{"compound": "bare amorphous HfO2", "system": "O atom (in C2H3O2; bonded to C; accepting an H bond from O) of reacted acetic acid (split into C2H3O2 (on Hf) and H (on O)), coverage 0.84 per nm²", "method": "r2SCAN ΔSCF on r2SCAN+rVV10 geometries", "remark": "its lab check passed, but had no case like this; one small patch, and a learned potential made the glass; other products may be lower", "binding energy Eb of the oxygen 1s level with respect to the vacuum level of the surface without adsorbates (calibrated to one measured line) [eV]": 536.95, "ΔEB(O 1s) relative to the substrate line [eV]": 1.35, "O 1s core-level shift excluding final-state screening, relative to the same line of the substrate [eV]": 0.03, "final-state contribution to the O 1s core-level shift relative to the substrate peak [eV]": 1.32}
{"compound": "OH-terminated amorphous SiO2 (4.1 OH nm⁻²)", "system": "band of the bend of OH bonded to Si (the higher in wavenumber of 2 such; one mode per cell) at the reacting site after the step O-H* + O-Hf(OH)3* → (O)2Hf(OH)2* + H2O (earlier: HfCl4 binds at O-H and loses Cl as HCl, then H2O replaces the grafted group's Cl with OH, releasing HCl (three times)), computational cell 1.5 nm² in area", "method": "r2SCAN+rVV10", "remark": "one small patch, and a learned potential made the glass; the product may have lower forms", "contribution of the assigned motion to the band [%]": 75}